formula, symmetry, functional, remark, energy of mixing from ZnIn2S4 and ZnIn2Se4 in the R3m structure [meV/atom]
Zn2In4SeS7, No. 6, r2SCANh, doubtful: it includes the strain energy of another functional's geometry, -1.137